{"compound": "Dy2Ru3Ge5", "space_group": "Ibam", "method": "DFT-r2SCAN", "mean Bader charge (Dy) [e]": 1.64, "mean Bader charge (Ru) [e]": -0.74, "mean Bader charge (Ge) [e]": -0.21}
{"compound": "Mg2ZnAl2", "space_group": "C2/c", "method": "DFT-r2SCAN", "volume [Å³/atom]": 19.3}
{"compound": "Sc4ZrCu", "space_group": "P4/mmm", "method": "DFT-r2SCAN", "interband ε2 (0.5 eV)": 77, "interband ε2 (0.75 eV)": 55, "interband ε2 (1 eV)": 43, "interband ε2 (1.25 eV)": 27, "interband ε2 (1.5 eV)": 18, "interband ε2 (2 eV)": 12}
{"compound": "Ba2NiIr3Sn4", "space_group": "P-4m2", "method": "DFT-r2SCAN", "colour CIELAB (L*)": 80, "colour CIELAB (a*)": -3, "colour CIELAB (b*)": 10, "colour CIELAB (C*)": 11}
{"compound": "Y3Hf3CoTe2", "space_group": "P-62m", "method": "DFT-r2SCAN", "nearest neighbours (Hf–Co) [Å]": 2.62, "nearest neighbours (Y–Te) [Å]": 3.13}
{"compound": "CaRhAs", "space_group": "P213", "method": "DFT-r2SCAN", "states at the Fermi level [per eV per atom]": 0.23}
{"compound": "Fr3CoF7", "space_group": "Pbam", "method": "r²SCAN+U", "mean spins with what they induce (Co) [μB]": 1}
{"compound": "BaSrPtZn", "space_group": "R3m", "method": "r²SCAN+rVV10", "elastic constant (C11) [GPa]": 57.8, "elastic constant (C12) [GPa]": 31.5, "elastic constant (C13) [GPa]": 10.7, "elastic constant (C33) [GPa]": 29.4, "elastic constant (C44) [GPa]": 4.7, "elastic constant (C14) [GPa]": 1.6}
{"compound": "TiNb", "space_group": "P4/nmm", "method": "DFT-r2SCAN", "field gradient Vzz (Ti) [×10²¹ V/m²]": -0.18, "field gradient's asymmetry (Ti)": 0.51, "quadrupole coupling size (Ti) [MHz]": 1.07, "highest NQR line (Ti) [MHz]": 0.224, "field gradient Vzz (Nb) [×10²¹ V/m²]": -2.14, "field gradient's asymmetry (Nb)": 0.47}
{"compound": "Na2Cr2SiSe6", "space_group": "C2/m", "method": "DFT-r2SCAN", "volume [Å³/atom]": 22.1}
{"compound": "Na2MnBr6", "space_group": "P21/c", "method": "r²SCAN+U+rVV10 shifted to the HSE06 gap", "calculated onset above band gap [eV]": 0.17, "onset of direct absorption at 10 per μm [eV]": 1.37, "direct absorption at 589 nm [per μm]": 19, "efficiency of an ideal solar cell 0.5 μm thick by direct absorption [%]": 27.7}
{"compound": "Ca2PaP3", "space_group": "C2/m", "method": "DFT-r2SCAN", "electron mass (along [101]) [m_e]": 0.50, "electron mass (along b) [m_e]": 0.73, "electron mass (at 2° from [10−1]) [m_e]": 1.6}
{"compound": "ferroelectric tin thiohypodiphosphate", "method": "DFT-r2SCAN", "elastic constant (C46) [GPa]": 0.7}
{"compound": "MgZr3N", "space_group": "Pm-3m", "method": "DFT-r2SCAN", "plasma frequency [eV]": 3.73, "rms Fermi velocity [×10⁵ m/s]": 4.64, "resistivity times mean free path [×10⁻¹⁶ Ω m²]": 16.6}
{"compound": "Sr2MgIr2", "space_group": "Immm", "method": "DFT-r2SCAN", "quadrupole coupling size (Mg) [MHz]": 14.5, "highest NQR line (Mg) [MHz]": 3.87}
{"compound": "V3O4F2", "space_group": "C2/m", "method": "r²SCAN+U", "nearest neighbours (V–O) [Å]": 1.74, "nearest neighbours (V–F) [Å]": 2.00}
{"compound": "K2Bi2O5", "space_group": "P1", "method": "DFT-r2SCAN", "mean Bader basin volume (K) [Å³]": 21.1, "mean Bader basin volume (Bi) [Å³]": 20.9, "mean Bader basin volume (O) [Å³]": 18.2}
{"compound": "CrNpO4(OH)2", "space_group": "P-1", "method": "DFT-r2SCAN", "formation energy [eV/atom]": -2.06}
{"compound": "CaIrF6", "space_group": "Fm-3m", "method": "DFT-r2SCAN", "electron effective mass [m_e]": 4.80}
{"compound": "Rb4PoO4", "space_group": "P-1", "method": "r²SCAN with spin–orbit coupling", "valence spin splitting [meV]": 0.00, "valence spin splitting coefficient α [eV Å]": 0.00, "conduction spin splitting [meV]": 0.00, "conduction spin splitting coefficient α [eV Å]": 0.00}
{"compound": "Ca5Al9", "space_group": "R-3m", "method": "DFT-r2SCAN", "volume [Å³/atom]": 22.5}
{"compound": "YZn3Ga2", "space_group": "Immm", "method": "DFT-r2SCAN", "electrons per atom (filled shells, Y 4d)": 2.5, "band centre from the Fermi level (filled shells, Y 4d) [eV]": -2.86, "electrons per atom (filled shells, Zn 3d)": 9.9, "band centre from the Fermi level (filled shells, Zn 3d) [eV]": -7.92, "electrons per atom (filled shells, Ga 4s)": 1.4, "band centre from the Fermi level (filled shells, Ga 4s) [eV]": -7.14}
{"compound": "Y3Ag3SbS8", "space_group": "R-3m", "method": "DFT-r2SCAN", "unscreened plasma energy of free electrons [eV]": 1.64, "least unscreened plasma energy over polarisations [eV]": 0.14, "lowest plasmon [eV]": 16.31, "interband onset [eV]": 0.69, "sunlight absorbed by an opaque piece [%]": 78, "daylight through a 10 nm film [%]": 75}
{"compound": "Ta2Mn3Ru", "space_group": "P63/mmc", "method": "DFT-r2SCAN", "remark": "metallic, and in good metals electrons carry most of the heat", "bulk over shear modulus": 1.60, "longitudinal sound speed [km/s]": 5.18, "transverse sound speed [km/s]": 3.02, "mean sound speed [km/s]": 3.35, "Debye temperature [K]": 411, "minimum lattice thermal conductivity [W/(m K)]": 1.1}
{"compound": "V2W5", "space_group": "C2/m", "method": "DFT-r2SCAN", "shear modulus [GPa]": 119, "Young's modulus [GPa]": 314, "Poisson ratio": 0.32, "density [g/cm³]": 16, "hydrostatic bulk modulus [GPa]": 284, "universal anisotropy index": 0.18}
{"compound": "BaAl4", "space_group": "I4/mmm", "method": "DFT-r2SCAN", "mean Bader charge (Ba) [e]": 1.15, "mean Bader charge (Al) [e]": -0.29}
{"compound": "YAuSnTe3", "space_group": "Cmcm", "method": "r²SCAN+rVV10", "volume [Å³/atom]": 28.7}
{"compound": "Tl2Po5", "space_group": "C2/m", "method": "r²SCAN+rVV10", "unscreened plasma energy of free electrons [eV]": 3.79, "least unscreened plasma energy over polarisations [eV]": 2.45, "lowest plasmon [eV]": 12.68, "plasmonic quality −ε1/ε2 at 633 nm": 0.03, "sunlight absorbed by an opaque piece [%]": 42, "daylight through a 10 nm film [%]": 22}
{"compound": "BiMg2InO6", "space_group": "R3", "method": "DFT-r2SCAN", "field gradient Vzz (Bi) [×10²¹ V/m²]": 6.17, "field gradient's asymmetry (Bi)": 0.00, "quadrupole coupling size (Bi) [MHz]": 62.9, "highest NQR line (Bi) [MHz]": 10.5, "field gradient Vzz (In) [×10²¹ V/m²]": 5.92, "field gradient's asymmetry (In)": 0.00}
{"compound": "ScMgPd2Al4", "space_group": "Amm2", "method": "DFT-r2SCAN", "states at the Fermi level per eV per atom of its element (Sc 3d)": 0.77, "states at the Fermi level per eV per atom of its element (Pd 4d)": 0.12, "states at the Fermi level per eV per atom of its element (Al 3p)": 0.33}
{"compound": "Ca4RhZn3", "space_group": "Pmm2", "method": "DFT-r2SCAN", "volume [Å³/atom]": 25.1}
{"compound": "Er2RhSi3", "space_group": "P63/mmc", "method": "DFT-r2SCAN", "nearest neighbours (Si–Si) [Å]": 2.34, "nearest neighbours (Rh–Si) [Å]": 2.35, "nearest neighbours (Er–Rh) [Å]": 2.98, "nearest neighbours (Er–Si) [Å]": 3.00}